Relaxed structures from a DFT study of an O vacancy near the interface of amorphous La2O3 on amorphous SiO2

They can include metastable forms and reference structures, such as a clean host or a free molecule. Learned potentials proposed many of the starting structures, and made any amorphous part.

A periodic cell (La36O123Si35, charge +1, net moment 1 μB), relaxed in r2SCAN:
194
Lattice="11 0 0 0 11 0 0 0 26.0342" pbc="T T T"
Si 1.377 3.88 0.062
O 5.661 8.126 0.219
O 0.9 8.214 0.263
La 1.315 0.816 0.459
O 7.391 10.858 0.497
O 9.939 0.442 0.833
La 8.736 2.989 0.794
O 2.75 3.368 0.845
O 0.136 3.271 0.913
La 10.343 6.432 0.853
O 3.011 10.363 1.031
La 2.821 7.188 1.28
O 6.109 3.36 1.566
O 8.85 4.962 2.229
O 5.391 10.699 2.325
La 7.202 9.047 2.365
O 1.018 6.126 2.485
O 9.453 8.264 2.573
La 6.54 5.415 2.796
O 1.256 0.713 2.942
O 8.619 2.082 2.926
O 4.16 5.9 2.878
La 10.017 0.045 3.309
La 2.725 4.091 3.262
La 6.392 1.594 3.436
O 2.68 8.362 3.372
La 3.245 10.643 3.385
O 6.44 7.577 4.032
O 7.837 10.446 4.14
La 0.228 7.492 4.184
O 3.762 2.269 4.259
La 9.572 3.964 4.293
O 6.895 4.071 4.528
O 0.965 4.007 4.824
La 4.058 7.244 4.861
O 10.315 1.679 5.028
O 10.373 9.442 5.301
La 1.546 1.738 5.546
O 9.601 6.123 5.5
O 3.683 5.073 5.567
O 6.389 1.504 5.756
La 8.211 8.493 5.759
O 2.694 10.654 5.797
O 1.818 7.419 6.058
La 5.351 3.514 6.222
La 8.576 0.991 6.394
La 1.619 5.203 6.855
La 1.262 9.499 7.109
O 7.552 10.217 7.446
O 1.722 2.799 7.618
O 8.829 3.083 7.559
La 5.124 10.494 7.81
O 10.648 0.282 7.923
La 8.825 5.627 7.884
O 9.024 7.894 7.935
O 6.229 4.858 8.128
O 5.133 1.85 8.372
O 10.987 5.192 8.576
O 2.994 9.755 8.61
O 2.961 5.307 8.897
La 10.7 2.589 9.027
La 4.898 6.648 9.219
La 9.276 9.825 9.213
La 7.115 2.922 9.304
La 3.262 2.829 9.396
O 5.596 8.995 9.589
O 8.905 1.374 10.079
O 8.516 4.631 10.163
La 1.211 5.913 10.489
O 0.273 8.779 10.576
O 1.173 3.582 10.689
O 2.546 1.142 10.868
La 2.597 9.74 10.862
O 3.243 7.244 11.114
O 6.114 6.535 11.232
O 4.18 3.782 11.52
O 8.505 9.825 11.475
O 6.558 2.408 11.605
La 6.375 8.856 11.717
La 8.043 5.335 12.205
La 8.559 1.145 12.291
Si 5.388 3.154 12.43
O 4.756 10.487 12.362
La 1.997 2.542 12.57
O 10.638 6.241 12.649
La 10.287 8.758 12.712
La 4.264 6.093 12.861
O 0.045 1.419 13.071
O 1.923 5.044 13.137
O 1.545 9.661 13.143
O 8.874 3.346 13.287
O 5.974 4.41 13.253
O 4.596 2.029 13.354
O 8.165 7.622 13.369
Si 4.729 0.417 13.659
Si 0.571 5.613 13.825
O 5.668 7.723 13.944
O 9.533 10.667 14.088
O 3.361 0.169 14.499
O 6.126 0.243 14.519
Si 10.635 0.76 14.512
Si 7.131 7.747 14.627
Si 2.076 10.17 14.568
O 10.787 4.481 14.698
Si 9.493 3.476 14.764
O 0.976 6.83 14.883
O 0.91 0.077 15.283
O 9.989 2.033 15.344
O 3.53 6.308 15.425
O 2.551 8.865 15.42
O 7.379 9.124 15.461
O 8.319 4.082 15.723
O 7.444 6.554 15.684
Si 2.24 7.327 15.761
Si 6.708 10.521 15.874
O 5.673 4.73 16.194
Si 7.267 5.121 16.383
O 7.788 0.455 16.643
Si 4.257 5.374 16.608
O 5.448 10.281 16.864
O 3.136 4.256 16.953
O 2.086 7.258 17.372
O 0.978 2.857 17.733
O 4.499 6.378 17.852
Si 8.268 1.17 18.011
O 7.626 5.183 17.974
O 9.879 1.326 18.128
O 7.567 2.619 18.182
Si 2.383 3.514 18.182
Si 3.35 7.398 18.4
Si 5.179 9.875 18.4
O 3.912 8.891 18.463
O 3.408 2.371 18.672
Si 10.758 2.535 18.759
O 9.779 3.826 18.916
Si 8.159 3.957 18.89
O 6.515 9.149 19.011
O 4.822 0.203 19.256
O 7.81 0.354 19.318
O 1.956 4.55 19.363
Si 3.764 1.279 19.805
O 2.915 6.924 19.855
Si 7.588 9.912 19.967
O 0.38 2.162 20.22
O 9.043 9.226 20.19
O 2.426 0.503 20.279
O 7.636 4.091 20.413
Si 2.517 5.515 20.528
O 4.413 2.115 21.041
Si 1.103 0.993 21.091
O 3.829 4.767 21.09
O 0.325 8.207 21.14
O 0.029 10.802 21.195
Si 10.244 9.402 21.287
O 6.824 10.106 21.374
O 1.495 5.938 21.723
Si 4.402 3.495 21.88
Si 7.457 3.838 21.988
Si 1.333 7.499 22.196
O 2.849 8.134 22.197
O 5.881 3.856 22.379
O 1.652 1.532 22.521
O 8.037 2.395 22.478
O 9.524 9.345 22.723
O 8.135 5.033 22.825
Si 6.314 10.093 22.87
O 4.751 9.72 23.09
O 3.523 3.302 23.232
Si 3.859 8.391 23.41
O 6.417 0.556 23.555
O 0.797 7.793 23.693
O 7.16 9.025 23.745
Si 2.47 2.152 23.779
O 4.899 7.213 23.767
Si 7.586 1.668 23.866
Si 8.742 8.697 23.948
O 8.972 7.123 24.114
Si 8.276 5.664 24.302
O 8.849 0.884 24.538
O 1.373 2.926 24.708
O 0.937 10.368 24.7
O 3.38 1.278 24.797
O 3.01 8.678 24.779
O 7.002 2.7 24.934
Si 1.304 8.846 24.877
O 6.816 5.928 25.009
O 9.172 4.868 25.337
Si 5.486 6.849 25.263
O 9.197 9.339 25.358
La 4.897 3.551 25.707
Si 8.844 10.862 25.843
O 1.359 5.451 25.866
O 4.47 5.817 25.971
La 4.89 10.512 25.981

A periodic cell (La36O123Si35, charge +1, net moment 1 μB), relaxed in r2SCAN:
194
Lattice="11 0 0 0 11 0 0 0 26.0342" pbc="T T T"
La 4.815 10.489 0.034
Si 1.401 3.832 0.08
O 4.585 5.802 0.105
O 0.83 8.106 0.325
O 5.705 8.148 0.273
La 1.277 0.793 0.465
O 7.318 10.902 0.532
O 9.881 0.447 0.845
La 8.597 2.968 0.774
La 10.427 6.147 0.752
O 2.703 3.239 0.897
O 0.046 3.463 0.888
O 2.949 10.35 1.125
La 2.8 7.102 1.375
O 6.03 3.316 1.572
O 8.728 5.044 2.114
La 7.149 9.163 2.454
O 5.331 10.645 2.451
O 0.862 6.099 2.589
O 1.2 0.936 2.829
La 6.409 5.402 2.766
O 8.534 2.114 2.858
O 4.074 5.83 2.945
La 10.011 0.151 3.324
O 9.4 8.679 3.305
La 2.725 3.888 3.376
O 2.619 8.3 3.377
La 6.286 1.608 3.538
La 3.055 10.651 3.509
O 6.391 7.626 4.002
O 3.782 2.071 4.229
La 9.604 4.059 4.187
La 0.31 7.641 4.234
O 7.785 10.601 4.358
O 6.863 4.059 4.511
O 0.974 3.785 4.894
La 4.045 7.339 4.937
O 10.075 1.801 5.037
O 0.724 10.121 5.038
O 9.764 5.997 5.505
O 3.666 5.04 5.598
La 8.023 8.592 5.737
La 1.161 1.596 5.78
O 6.2 1.5 5.891
O 3.673 9.795 5.907
O 1.852 7.401 6.15
La 5.384 3.664 6.325
La 8.415 1.169 6.478
La 1.61 5.14 6.846
La 1.616 9.512 7.076
O 7.566 10.229 7.442
O 8.75 3.268 7.566
O 9.345 8.09 7.597
La 5.121 10.695 7.568
O 10.667 0.475 7.672
O 1.581 2.813 7.675
La 8.896 5.755 7.807
O 6.358 5.028 8.103
O 5.181 2.091 8.372
O 10.991 5.223 8.605
O 2.931 10.855 8.552
O 2.978 5.298 8.841
La 9.509 9.933 9.049
La 10.598 2.787 9.086
La 4.877 6.61 9.188
La 3.145 2.433 9.407
La 7.081 3.104 9.367
O 5.091 9.036 9.63
O 8.866 1.405 9.973
O 8.634 4.686 10.196
O 0.425 8.938 10.374
La 1.344 5.823 10.494
O 1.21 3.492 10.723
La 2.82 9.805 10.767
O 3.262 7.167 11.104
O 2.67 1.067 11.197
O 6.194 6.559 11.156
O 8.573 9.792 11.269
O 4.185 3.73 11.474
O 6.559 2.363 11.602
La 6.418 8.864 11.571
La 8.549 1.112 12.19
La 8.108 5.384 12.224
O 4.927 10.522 12.343
Si 5.393 3.143 12.403
La 10.385 8.794 12.525
O 10.692 6.285 12.626
La 2.02 2.567 12.694
La 4.318 6.104 12.845
O 0.018 1.394 12.954
O 1.661 9.589 13.034
O 1.964 5.074 13.127
O 8.865 3.311 13.221
O 6.002 4.424 13.181
O 8.241 7.702 13.298
O 4.645 2.05 13.401
Si 4.806 0.43 13.652
Si 0.597 5.624 13.806
O 5.741 7.764 13.837
O 9.554 10.608 13.975
O 3.427 0.113 14.447
Si 10.64 0.719 14.393
Si 7.194 7.776 14.546
Si 2.131 10.129 14.468
O 6.18 0.268 14.55
O 10.804 4.433 14.599
Si 9.503 3.429 14.69
O 0.982 6.781 14.924
O 0.95 0.062 15.13
O 10.004 1.981 15.257
O 3.564 6.317 15.421
O 2.545 8.847 15.387
O 7.489 6.511 15.541
O 7.401 9.102 15.464
O 8.347 4.045 15.668
Si 2.256 7.315 15.759
Si 6.733 10.5 15.884
O 5.697 4.739 16.155
Si 7.301 5.109 16.307
Si 4.28 5.365 16.596
O 7.815 0.395 16.696
O 5.451 10.256 16.847
O 3.159 4.24 16.928
O 2.112 7.254 17.372
O 0.978 2.859 17.714
O 7.658 5.173 17.903
O 4.511 6.344 17.864
Si 8.28 1.148 18.044
O 9.891 1.319 18.135
O 7.575 2.601 18.166
Si 2.384 3.518 18.16
Si 3.37 7.378 18.408
Si 5.188 9.868 18.387
O 3.937 8.868 18.47
O 3.394 2.373 18.677
Si 10.765 2.537 18.752
O 9.78 3.823 18.908
Si 8.16 3.955 18.852
O 6.538 9.165 18.992
O 4.812 0.201 19.23
O 1.945 4.574 19.318
O 7.835 0.365 19.382
Si 3.75 1.264 19.794
O 2.925 6.921 19.868
Si 7.57 9.912 20.002
O 0.396 2.171 20.212
O 2.413 0.485 20.272
O 9.011 9.211 20.269
O 7.613 4.091 20.37
Si 2.489 5.51 20.515
O 4.392 2.086 21.042
Si 1.092 0.984 21.081
O 3.77 4.728 21.096
O 0.315 8.217 21.211
O 0.002 10.81 21.19
Si 10.228 9.408 21.343
O 6.736 10.064 21.376
O 1.454 5.921 21.704
Si 4.371 3.468 21.878
Si 7.423 3.859 21.95
Si 1.312 7.463 22.242
O 5.85 3.862 22.342
O 2.837 8.076 22.273
O 1.631 1.504 22.525
O 8.003 2.426 22.484
O 8.071 5.094 22.756
O 9.54 9.381 22.799
Si 6.273 10.053 22.89
O 3.514 3.255 23.246
O 4.721 9.669 23.181
O 6.391 0.531 23.533
Si 3.829 8.339 23.502
O 7.146 8.98 23.729
Si 7.524 1.673 23.85
Si 2.454 2.108 23.785
O 0.783 7.697 23.753
O 4.861 7.159 23.874
Si 8.726 8.691 23.984
O 8.998 7.118 24.13
Si 8.27 5.662 24.253
O 8.781 0.907 24.563
O 1.362 2.889 24.727
O 3.343 1.218 24.803
O 0.882 10.27 24.758
O 6.895 2.688 24.911
O 2.971 8.619 24.869
O 6.855 5.949 25.029
Si 1.259 8.755 24.95
O 9.171 4.768 25.199
Si 5.528 6.847 25.349
O 9.102 9.342 25.416
La 4.829 3.529 25.727
O 1.53 5.403 25.876
Si 8.769 10.881 25.866

A periodic cell (La36O123Si35, charge +1, net moment 1 μB), relaxed in r2SCAN:
194
Lattice="11 0 0 0 11 0 0 0 26.0342" pbc="T T T"
La 4.891 10.473 0.014
Si 1.358 3.894 0.066
O 5.729 8.102 0.26
O 0.92 8.209 0.334
La 1.339 0.862 0.472
O 7.406 10.85 0.553
La 8.716 2.979 0.743
O 9.969 0.44 0.803
O 2.74 3.373 0.819
O 0.121 3.306 0.935
La 10.317 6.438 0.863
O 3.033 10.457 1.091
La 2.788 7.03 1.329
O 6.102 3.296 1.531
O 8.786 5.007 2.155
La 7.223 9 2.386
O 5.41 10.577 2.42
O 0.891 6.1 2.559
O 9.495 8.358 2.65
O 8.619 2.063 2.834
La 6.499 5.325 2.771
O 4.114 5.761 2.901
O 1.315 0.909 2.956
La 10.06 0.043 3.276
La 2.755 3.804 3.297
La 6.374 1.561 3.422
O 2.707 8.289 3.368
La 3.197 10.638 3.471
O 6.421 7.535 4.046
O 4.05 2.143 4.053
La 9.709 3.934 4.153
La 0.247 7.589 4.202
O 7.93 10.344 4.322
O 6.951 4.041 4.533
O 1.036 3.661 4.848
La 4.02 7.118 4.84
O 10.122 1.682 5.029
O 0.274 9.842 4.991
O 3.619 4.925 5.557
O 10.026 5.806 5.601
O 6.3 1.441 5.79
La 1.26 1.479 5.75
La 7.773 8.597 5.888
O 3.046 10.675 6.003
O 1.889 7.356 6.08
La 5.369 3.518 6.214
La 8.468 1.077 6.456
La 1.49 5.105 6.758
La 1.361 9.403 7.102
O 7.445 10.234 7.474
O 8.76 3.145 7.605
O 1.584 2.762 7.679
O 9.147 8 7.688
La 4.946 10.65 7.676
O 10.647 0.298 7.792
La 8.87 5.648 7.782
O 6.253 4.952 8.07
O 5.074 1.971 8.342
O 10.947 5.195 8.591
O 2.964 9.798 8.661
O 2.901 5.321 8.875
La 10.624 2.691 9.113
La 4.849 6.691 9.196
La 9.328 9.86 9.156
La 7.058 3.03 9.318
La 3.187 2.89 9.399
O 5.516 8.957 9.567
O 8.855 1.373 10.037
O 8.532 4.659 10.155
La 1.2 5.97 10.465
O 0.247 8.791 10.521
O 1.139 3.632 10.723
O 2.525 1.181 10.896
La 2.612 9.782 10.892
O 3.217 7.268 11.112
O 6.09 6.527 11.202
O 8.499 9.823 11.404
O 4.153 3.803 11.524
O 6.529 2.434 11.603
La 6.35 8.863 11.647
La 8.024 5.356 12.2
La 8.509 1.14 12.254
Si 5.361 3.176 12.436
O 4.765 10.517 12.354
La 1.972 2.572 12.595
O 10.632 6.274 12.645
La 10.257 8.772 12.673
La 4.242 6.114 12.857
O 0.006 1.426 13.031
O 1.514 9.656 13.134
O 1.914 5.07 13.157
O 8.838 3.346 13.257
O 5.952 4.433 13.253
O 8.145 7.64 13.344
O 4.577 2.05 13.363
Si 4.713 0.436 13.66
Si 0.551 5.635 13.826
O 5.647 7.744 13.911
O 9.494 10.676 14.05
O 3.33 0.175 14.472
O 6.097 0.268 14.539
Si 10.596 0.771 14.473
Si 7.106 7.763 14.599
Si 2.042 10.18 14.554
Si 9.456 3.482 14.735
O 10.75 4.489 14.667
O 0.944 6.835 14.908
O 0.874 0.098 15.251
O 9.954 2.04 15.314
O 3.509 6.341 15.435
O 2.51 8.886 15.424
O 7.354 9.132 15.443
O 7.417 6.56 15.65
O 8.284 4.088 15.696
Si 2.211 7.347 15.773
Si 6.684 10.523 15.878
O 5.642 4.752 16.195
Si 7.24 5.133 16.363
Si 4.231 5.402 16.617
O 7.772 0.437 16.661
O 5.426 10.271 16.867
O 3.106 4.29 16.964
O 2.065 7.288 17.385
O 0.954 2.891 17.739
O 4.474 6.4 17.867
Si 8.256 1.168 18.018
O 7.607 5.184 17.954
O 9.867 1.341 18.116
O 7.545 2.614 18.172
Si 2.362 3.538 18.192
Si 3.326 7.421 18.418
Si 5.167 9.888 18.411
O 3.897 8.91 18.495
O 3.387 2.386 18.662
Si 10.736 2.55 18.761
O 9.747 3.831 18.927
Si 8.127 3.958 18.881
O 6.508 9.169 19.02
O 4.816 0.229 19.25
O 7.824 0.361 19.342
O 1.945 4.559 19.39
Si 3.752 1.3 19.798
O 2.878 6.947 19.87
Si 7.578 9.921 19.989
O 0.362 2.171 20.217
O 9.026 9.221 20.23
O 2.419 0.523 20.282
O 7.584 4.082 20.399
Si 2.504 5.535 20.549
O 4.397 2.146 21.03
Si 1.09 1.005 21.088
O 3.836 4.805 21.094
O 0.314 8.209 21.204
O 0.026 10.805 21.182
Si 10.237 9.411 21.316
O 6.794 10.112 21.386
O 1.488 5.94 21.756
Si 4.387 3.52 21.878
Si 7.438 3.826 21.979
Si 1.325 7.495 22.254
O 2.847 8.116 22.255
O 5.867 3.854 22.399
O 1.624 1.542 22.525
O 8.018 2.376 22.457
O 8.138 5.016 22.802
O 9.53 9.397 22.76
Si 6.295 10.09 22.887
O 4.74 9.707 23.13
O 3.487 3.329 23.218
Si 3.86 8.375 23.465
O 6.389 0.555 23.566
Si 2.443 2.175 23.775
O 4.906 7.201 23.818
O 0.805 7.782 23.759
O 7.157 9.029 23.752
Si 7.572 1.655 23.852
Si 8.739 8.701 23.953
O 8.978 7.126 24.058
Si 8.303 5.659 24.273
O 8.818 0.857 24.54
O 1.342 2.954 24.704
O 0.961 10.356 24.748
O 3.364 1.311 24.792
O 3.029 8.662 24.847
O 7.005 2.707 24.907
Si 1.32 8.836 24.945
O 6.855 5.922 25.005
O 9.222 4.871 25.293
Si 5.529 6.832 25.298
O 9.177 9.312 25.386
La 4.887 3.517 25.672
O 1.356 5.471 25.895
Si 8.845 10.848 25.858
O 4.531 5.79 26.018

A periodic cell (La36O123Si35), relaxed in r2SCAN:
194
Lattice="11 0 0 0 11 0 0 0 26.0342" pbc="T T T"
Si 1.37 3.881 0.058
O 5.647 8.129 0.201
O 0.9 8.217 0.25
La 1.297 0.82 0.467
O 7.377 10.849 0.464
O 9.925 0.432 0.834
La 8.725 2.991 0.808
O 2.738 3.36 0.845
O 0.126 3.259 0.894
La 10.336 6.447 0.87
O 2.99 10.357 1.02
La 2.817 7.196 1.3
O 6.118 3.345 1.547
O 8.848 4.95 2.238
O 5.377 10.717 2.296
La 7.193 9.051 2.363
O 1.006 6.152 2.485
O 9.447 8.25 2.523
La 6.519 5.424 2.789
O 1.23 0.722 2.908
O 8.6 2.067 2.922
O 4.147 5.865 2.856
La 10.008 0.026 3.324
La 2.698 4.098 3.281
La 6.371 1.593 3.444
O 2.707 8.369 3.361
La 3.224 10.644 3.385
O 6.436 7.559 3.97
O 7.81 10.426 4.148
La 0.151 7.464 4.216
O 3.753 2.264 4.258
La 9.511 3.949 4.324
O 6.874 4.074 4.511
O 0.911 4.043 4.828
La 4.042 7.242 4.888
O 10.293 1.676 5.02
O 10.326 9.433 5.29
O 9.518 6.126 5.508
La 1.513 1.759 5.557
O 3.649 5.049 5.562
O 6.424 1.538 5.745
O 2.526 10.666 5.718
La 8.094 8.492 5.802
O 1.769 7.407 6.036
La 5.342 3.518 6.228
La 8.577 0.974 6.412
La 1.611 5.208 6.863
La 1.212 9.501 7.092
O 8.822 3.093 7.538
O 1.691 2.811 7.634
O 7.555 10.254 7.563
O 10.628 0.31 7.904
La 8.796 5.648 7.888
O 9.059 7.914 7.941
La 5.114 10.437 7.878
O 6.235 4.822 8.171
O 5.116 1.909 8.327
O 10.973 5.207 8.583
O 2.895 9.966 8.605
O 2.964 5.291 8.896
La 10.676 2.639 9.034
La 4.912 6.582 9.187
La 9.324 9.834 9.222
La 7.105 2.886 9.287
La 3.248 2.795 9.395
O 5.366 9.044 9.718
O 8.928 1.37 10.096
O 8.54 4.587 10.162
La 1.215 5.926 10.489
O 0.297 8.722 10.591
O 1.171 3.578 10.706
La 2.706 9.73 10.843
O 2.606 1.139 10.933
O 3.23 7.206 11.133
O 6.165 6.549 11.227
O 4.187 3.771 11.53
O 8.525 9.815 11.479
O 6.556 2.378 11.601
La 6.391 8.849 11.73
La 8.066 5.33 12.183
La 8.569 1.137 12.289
Si 5.401 3.143 12.428
O 4.785 10.479 12.409
La 2.008 2.538 12.58
O 10.659 6.228 12.653
La 10.33 8.752 12.7
La 4.283 6.077 12.838
O 0.042 1.419 13.076
O 1.585 9.685 13.134
O 6.003 4.402 13.237
O 1.946 5.034 13.169
O 8.88 3.342 13.296
O 4.617 2.036 13.381
O 8.204 7.613 13.386
Si 4.75 0.427 13.689
Si 0.586 5.604 13.833
O 5.697 7.708 13.946
O 9.546 10.656 14.101
O 3.39 0.175 14.541
O 6.155 0.265 14.543
Si 10.643 0.756 14.514
Si 7.159 7.738 14.628
Si 2.098 10.181 14.565
O 10.793 4.48 14.712
Si 9.502 3.47 14.768
O 0.982 6.829 14.89
O 0.928 0.084 15.283
O 9.999 2.029 15.354
O 3.544 6.315 15.421
O 2.557 8.869 15.421
O 7.391 9.117 15.468
O 8.33 4.072 15.736
O 7.464 6.553 15.699
Si 2.252 7.331 15.754
Si 6.731 10.517 15.88
O 5.685 4.73 16.192
Si 7.28 5.118 16.384
Si 4.27 5.38 16.599
O 7.816 0.436 16.661
O 5.464 10.283 16.865
O 3.149 4.263 16.951
O 2.099 7.26 17.368
O 0.988 2.865 17.732
O 4.515 6.383 17.846
Si 8.287 1.165 18.02
O 7.63 5.178 17.979
O 9.898 1.325 18.138
O 7.582 2.612 18.184
Si 2.397 3.518 18.177
Si 3.364 7.4 18.393
Si 5.191 9.877 18.398
O 3.924 8.894 18.462
O 3.417 2.368 18.66
Si 10.772 2.54 18.762
O 9.789 3.827 18.919
Si 8.168 3.953 18.892
O 6.529 9.151 19.006
O 4.833 0.204 19.254
O 7.829 0.357 19.332
O 1.972 4.55 19.361
Si 3.773 1.28 19.798
O 2.929 6.925 19.847
Si 7.598 9.911 19.968
O 0.397 2.169 20.22
O 9.052 9.219 20.181
O 2.434 0.504 20.271
O 7.642 4.085 20.413
Si 2.533 5.519 20.525
O 4.419 2.122 21.029
Si 1.113 0.992 21.088
O 3.848 4.775 21.082
O 0.33 8.204 21.129
O 0.037 10.801 21.175
Si 10.252 9.4 21.28
O 6.83 10.1 21.369
O 1.506 5.941 21.714
Si 4.409 3.498 21.877
Si 7.465 3.833 21.99
Si 1.339 7.502 22.19
O 2.852 8.142 22.181
O 5.888 3.852 22.374
O 1.659 1.525 22.517
O 8.046 2.389 22.471
O 9.53 9.352 22.713
O 8.144 5.028 22.821
Si 6.318 10.093 22.866
O 4.754 9.722 23.069
O 3.517 3.306 23.215
Si 3.86 8.398 23.399
O 6.42 0.559 23.539
O 4.893 7.213 23.75
O 0.801 7.797 23.682
O 7.165 9.023 23.731
Si 2.471 2.156 23.778
Si 7.59 1.666 23.864
Si 8.747 8.696 23.937
O 8.979 7.123 24.082
Si 8.278 5.668 24.298
O 8.852 0.878 24.527
O 1.373 2.935 24.694
O 0.933 10.373 24.681
O 3.386 1.286 24.789
O 3.01 8.689 24.762
O 7.001 2.703 24.921
Si 1.305 8.854 24.871
O 6.816 5.945 24.989
O 9.165 4.877 25.34
Si 5.477 6.85 25.25
O 9.202 9.336 25.345
La 4.888 3.542 25.726
Si 8.838 10.856 25.836
O 1.352 5.45 25.866
O 4.467 5.812 25.952
La 4.878 10.514 25.991

A periodic cell (La36O123Si35, charge +2), relaxed in r2SCAN:
194
Lattice="11 0 0 0 11 0 0 0 26.0342" pbc="T T T"
Si 1.37 3.718 0.126
O 4.526 5.751 0.072
O 0.809 8.01 0.315
O 5.627 8.097 0.266
La 1.152 0.66 0.364
O 7.196 10.86 0.483
La 8.503 2.944 0.707
La 10.428 6.049 0.705
O 9.744 0.45 0.779
O 2.651 3.079 0.932
O 10.991 3.397 0.918
O 2.865 10.268 1.028
La 2.79 7.011 1.398
O 6.026 3.301 1.542
O 8.721 5.045 2.083
La 6.923 9.143 2.383
O 5.23 10.553 2.366
O 0.787 6.012 2.642
O 1.006 0.622 2.73
O 8.495 2.135 2.81
La 6.436 5.329 2.762
O 4.075 5.711 2.923
La 9.794 0.206 3.235
La 2.748 3.753 3.407
O 2.682 8.204 3.422
La 2.953 10.609 3.373
La 6.189 1.579 3.546
O 9.456 8.786 3.779
O 3.787 1.84 4.008
La 9.771 3.974 4.07
O 6.379 7.602 4.06
O 7.536 10.619 4.197
La 0.364 7.54 4.313
O 6.847 4.01 4.518
O 1.013 3.56 4.888
O 9.993 1.661 5.045
La 4.056 7.135 4.973
O 10.04 5.767 5.541
O 1.567 10.154 5.505
O 3.665 4.846 5.577
La 7.973 8.72 5.632
O 6.088 1.482 5.929
La 1.044 1.396 6.059
O 1.875 7.208 6.07
La 5.482 3.713 6.409
La 8.327 1.325 6.566
La 1.553 5.003 6.814
O 4.295 8.599 6.995
O 9.406 8.156 7.416
La 1.958 9.093 7.407
O 7.583 10.279 7.465
O 8.614 3.371 7.642
La 8.956 5.824 7.738
O 10.469 0.67 7.753
O 1.519 2.811 7.825
La 5.23 10.719 7.835
O 6.383 5.356 7.99
O 5.243 2.25 8.464
O 2.973 10.924 8.533
O -0.001 5.285 8.607
O 2.969 5.497 8.793
La 9.539 9.941 8.991
La 4.842 6.886 9.091
La 10.528 2.907 9.231
La 3.149 2.522 9.467
La 7.038 3.352 9.499
O 5.205 9.266 9.758
O 8.749 1.58 10.042
O 8.684 4.84 10.223
O 0.509 8.941 10.264
La 1.363 5.956 10.464
O 1.221 3.603 10.754
La 2.852 9.914 10.875
O 6.198 6.67 11.134
O 3.291 7.329 11.054
O 2.651 1.165 11.233
O 8.632 9.827 11.221
O 4.16 3.81 11.523
O 6.495 2.399 11.646
La 6.463 8.942 11.672
La 8.484 1.17 12.216
La 8.121 5.503 12.268
O 4.891 10.596 12.392
Si 5.363 3.211 12.456
La 10.388 8.862 12.511
O 10.668 6.371 12.621
La 1.981 2.683 12.739
La 4.326 6.187 12.8
O 0.014 1.43 12.938
O 1.655 9.649 13.046
O 1.964 5.196 13.088
O 8.859 3.379 13.184
O 6.007 4.507 13.18
O 8.255 7.794 13.334
O 4.604 2.135 13.463
Si 4.773 0.51 13.698
Si 0.588 5.7 13.784
O 5.754 7.794 13.856
O 9.541 10.641 13.952
Si 10.624 0.757 14.376
O 3.396 0.177 14.489
O 10.827 4.458 14.537
Si 2.113 10.178 14.497
O 6.162 0.331 14.566
Si 7.199 7.829 14.585
Si 9.501 3.479 14.657
O 0.954 6.835 14.922
O 0.913 0.095 15.139
O 9.975 2.023 15.222
O 3.544 6.34 15.402
O 2.537 8.881 15.385
O 7.377 9.158 15.489
O 8.355 4.102 15.638
O 7.505 6.556 15.552
Si 2.244 7.345 15.754
Si 6.691 10.548 15.903
O 5.695 4.777 16.125
Si 7.296 5.144 16.299
Si 4.262 5.371 16.567
O 7.773 0.429 16.716
O 5.389 10.291 16.831
O 3.155 4.219 16.874
O 2.09 7.268 17.36
O 0.953 2.848 17.671
O 7.646 5.194 17.892
O 4.476 6.329 17.853
Si 8.249 1.169 18.064
O 9.86 1.331 18.122
Si 2.368 3.501 18.104
O 7.548 2.623 18.173
Si 3.345 7.37 18.401
Si 5.155 9.874 18.371
O 3.922 8.855 18.468
O 3.364 2.355 18.645
Si 10.744 2.548 18.723
Si 8.145 3.977 18.844
O 9.765 3.838 18.888
O 6.529 9.182 18.929
O 4.779 0.19 19.236
O 1.924 4.568 19.248
O 7.813 0.379 19.403
Si 3.703 1.253 19.775
O 2.886 6.905 19.854
Si 7.544 9.904 19.971
O 2.365 0.47 20.247
O 0.369 2.174 20.184
O 8.979 9.197 20.246
O 7.588 4.118 20.357
Si 2.432 5.486 20.469
Si 1.042 0.974 21.049
O 4.324 2.072 21.036
O 3.691 4.706 21.091
O 0.275 8.207 21.211
O 10.949 10.804 21.173
Si 10.187 9.396 21.328
O 6.684 10 21.336
O 1.363 5.87 21.634
Si 4.306 3.454 21.867
Si 7.359 3.858 21.923
Si 1.252 7.394 22.211
O 5.786 3.863 22.311
O 2.785 7.984 22.252
O 7.918 2.411 22.445
O 1.565 1.495 22.502
O 8.005 5.08 22.75
O 9.492 9.349 22.784
Si 6.209 10.004 22.842
O 4.663 9.597 23.148
O 3.464 3.231 23.251
O 6.287 0.496 23.467
Si 3.79 8.249 23.462
O 0.744 7.563 23.741
O 7.09 8.959 23.71
Si 7.415 1.64 23.788
Si 2.395 2.079 23.758
O 4.847 7.095 23.844
Si 8.671 8.661 23.962
O 8.951 7.091 24.128
Si 8.224 5.635 24.242
O 8.665 0.859 24.5
O 1.31 2.825 24.743
O 0.816 10.135 24.699
O 3.27 1.147 24.751
O 2.936 8.525 24.837
O 6.789 2.641 24.868
Si 1.225 8.631 24.922
O 6.83 5.915 25.06
O 9.137 4.718 25.162
Si 5.482 6.794 25.332
O 9.023 9.314 25.404
La 4.75 3.481 25.73
Si 8.641 10.851 25.808
O 1.552 5.289 25.941
La 4.703 10.441 25.93
